compound	space group	system	functional	remark	result
elementary step cyclo[C(CH(CH3)2)CHCHC(CH3)(O)CHCH]* -> cyclo[C(C(CH3)2)CHCHC(CH3)(O)CHCH]* + H* on the Ru(10-11) surface	-	-	r2SCAN+rVV10//rev-vdW-DF2	not checked against measurements	reaction energy relative to isolated adsorbed species, without coadsorbate interactions -0.60 eV
intermediate in the aqueous cleavage of the Si-N bond of Si(OH)3-NH2 (a cluster model of silicon nitride) by H3PO4	-	3 further explicit waters, etchant at 1 mol/L, associative path; at this point: adduct	B3LYP-D4/C-PCM	-	Si–N distance to the leaving group 1.956 angstrom
Si0.5Ge0.5(100)-(2×1), with one H on each dimer atom, after adsorbing 1.6 HF per nm²	-	1.23 nm² cell	r2SCAN+rVV10	a rebuilt layer, which a real surface needn't reach; one random arrangement of the alloy	total number of ruptured back bonds in the cell 2
bare alpha-Al2O3 (0001)	-	surface Al atom (bonded to 3 O, and to F of the adsorbate; 0.2 Å above the adsorbate-free surface's top heavy atom; one of 2 alike) beside intact adsorbed hexafluoroacetylacetone (enol), adsorption density 0.73 nm⁻²	HSE06 ΔSCF on r2SCAN+rVV10 geometries	its lab check passed, but had no case like this; its calibration, in a metal, may not carry over; at best metastable, as a reacted form is lower; a bond of the surface opens	Al 2p3/2 BE (vs. E_vac of the adsorbate-free surface, one-point calibration to experiment) 78.97 eV
elementary step BH2N(CH3)2* + * → N(CH3)2* + BH2* on Mo(110)	-	-	RPBE//rev-vdW-DF2	not checked against measurements	reaction energy relative to isolated adsorbed species, without coadsorbate interactions 0.40 eV
amorphous indium-gallium oxide (3:1 In:Ga)	-	In atom (bonded to 5 O; 2.81 Å from the defect) at interstitial H (charge +1; as a hydroxyl; nearest metals In at 2.5 Å, In at 2.6 Å, In at 2.8 Å, In at 2.9 Å and In at 2.9 Å)	LAK on r2SCAN geometries	such values missed their lab check, which had only other elements; a learned potential made the glass	indium-115 quadrupolar coupling C_Q 161 MHz
amorphous indium-zinc oxide (1:5 In:Zn)	-	O atom (neighbours In at 2.11 Å (which has 4 O), Zn at 2.12 Å (5 O), In at 2.16 Å (6 O), Zn at 2.19 Å (4 O); 2.54 Å from the defect) at an O vacancy (charge +1; the missing O was bonded to 3 In; nearest metals In at 1.9 Å, In at 2.2 Å, In at 2.9 Å, Zn at 3.1 Å and Zn at 3.2 Å)	HSE06 on r2SCAN geometries	not checked against measurements; a learned potential made the glass; it may ionize in a larger cell; this form is never the stable one in HSE06	¹⁷O Fermi contact term -54.3 MHz; smallest-magnitude principal value of the ¹⁷O hyperfine tensor -42.5 MHz; ¹⁷O hyperfine tensor eigenvalue of second-largest magnitude -42.9 MHz; principal value of A(¹⁷O) with the largest magnitude -77.4 MHz
Rh	Fm-3m, #225	substitutional Ge on the Rh site at the (111) intrinsic stacking fault	PBEsol on r2SCAN geometries	not checked against measurements	ΔE_seg (site adjacent to the fault plane, nearest position, negative = segregation favored) -0.116 eV
3C-SiC:As (F-43m, 0.926% of C sites, [As] = 4.5×10²⁰ cm⁻³)	-	neutral dopants in a periodic supercell, undoped r2SCAN lattice parameters, without SOC	r2SCAN meta-GGA	the same calculation in HSE06 missed its lab check	computed bandgap shift of the undoped host with the same number of added electrons and a uniform compensating background -0.004 eV; electron optical mass in the jellium-doped pure host at equal carrier density 0.326 m_e; Drude plasma frequency of the pristine host with the same electron concentration and a uniform compensating background 1.38 eV
α-GaN	-	Au_i, N↑ − N↓ equivalent to 0 μB at q = +1 and 1 μB at q = 0, higher-lying local minimum at q = +1	HISS + one-dimensional multiphonon theory with HSE06 coupling	other routes probably dominate; such values missed their lab check badly, and real capture can be far faster	electron-capture cross section of the +1 charge state at 300 K, direct multiphonon process 3.9e-14 cm²
InGaZnO4	P2/m, #10	F_i, cation-ordered cell, M = 3 μB at charge +2, M = 2 μB at charge +1, metastable structure in charge state +1	HSE06 + one-dimensional multiphonon theory	the same atoms are lower as another defect; the carrier changes its orbital on the way; from an extrapolated curve; other routes probably dominate; such values missed their lab check badly, and real capture can be far faster	electron-capture cross section of the +2 charge state at 300 K, direct multiphonon process 8.6e-21 cm²; electron-capture cross section of the +2 charge state at 150 K, direct multiphonon process 2.1e-22 cm²; electron-capture cross section of the +2 charge state at 450 K, direct multiphonon process 1.1e-19 cm²; Cn (300 K, direct multiphonon capture, defect charge q = +2 before capture) 2e-13 cm³/s; thermal activation energy of σn near 300 K, electron capture at q = +2 0.16 eV
CuAl2	I4/mcm, #140	Br_i, bromine in its most stable position, adjacent to 4 Al and 4 Cu, with off-site displacement of host Al	r2SCAN meta-GGA	-	lowest of the three local vibrational mode energies of Br (host atoms fixed) 19 meV; second-lowest of the three local vibrational mode energies of Br (host atoms fixed) 22 meV; energy of the highest of the three local vibrational modes of Br in a frozen host lattice 22 meV